Simulation summary

polar orthorhombic HfO2 (space group Pca2_1, No. 29), (Zr_Hf + O_i) complex, charge -1, spin 1/2, about C1 symmetry, nucleus: O with 1 O at 2.00 Å, 2 Hf at 2.06 to 2.07 Å and 1 Zr at 2.32 Å, part of the defect, 2.0 Å from the atom with the most spin; PBEsol on HSE06 geometries (remark: this charge is never the stable one; the electron may be partly the host's own); ¹⁷O isotropic hyperfine coupling constant: -66.3 MHz; uniaxial hyperfine constant b of the oxygen-17 nucleus (A∥ = a + 2b): -56.2 MHz; ¹⁷O nuclear quadrupole coupling e²Qq/h: -5.97 MHz; local spin population from Voronoi analysis: 0.354 electrons
α-Al2O3 (space group R-3c), Y on Al's site next to a vacancy of O, charge +1, spin 1/2, about C1 symmetry, nucleus: O with 4 Al at 1.87 to 1.96 Å, 3.29 Å from the atom with the most spin; DD-PBE0 on HSE06 geometries; ¹⁷O isotropic hyperfine coupling constant: -31.9 MHz; uniaxial hyperfine constant b of the oxygen-17 nucleus (A∥ = a + 2b): -5.98 MHz; ¹⁷O nuclear quadrupole coupling e²Qq/h: 2.22 MHz; local spin population from Voronoi analysis: 0.051 electrons
cubic Y2O3 (space group Ia-3), Ge on Y's site next to N on O's site, charge +3, spin 1/2, on the Y site with 6 O at a mean 2.28 Å, about C1 symmetry, nucleus: O with 1 Ge at 1.94 Å and 3 Y at 2.34 to 2.40 Å, 2.87 Å from the atom with the most spin; DD-PBE0 on HSE06 geometries; ¹⁷O isotropic hyperfine coupling constant: -7.41 MHz; uniaxial hyperfine constant b of the oxygen-17 nucleus (A∥ = a + 2b): -3.34 MHz; ¹⁷O nuclear quadrupole coupling e²Qq/h: -4.67 MHz; local spin population from Voronoi analysis: 0.019 electrons
beta-Ga2O3, (Ca_Ga + Cl_O) complex, charge +2, spin 1, on the Ga site with 4 O at a mean 1.84 Å and the O site with 3 Ga at a mean 1.91 Å, about C1 symmetry, nucleus: O with 3 Ga at 1.89 to 2.04 Å, 5.38 Å from the atom with the most spin; HSE06 hybrid DFT; ¹⁷O isotropic hyperfine coupling constant: -26.9 MHz; uniaxial hyperfine constant b of the oxygen-17 nucleus (A∥ = a + 2b): -44.4 MHz; ¹⁷O nuclear quadrupole coupling e²Qq/h: -6.20 MHz; electric field gradient asymmetry parameter: 0.54; local spin population from Voronoi analysis: 0.550 electrons; s contribution to the site's PAW-sphere spin magnetisation: 0.011 electrons